## interstitial B at the Σ3 (112)[1-10] symmetric tilt grain boundary in CsCl-type RuAl, one solute atom per 0.87 nm²
RPBE results
remark: not checked against measurements
segregation energy at the most stable site, relative to an interstitial site in bulk RuAl (negative = favourable): -1.28 eV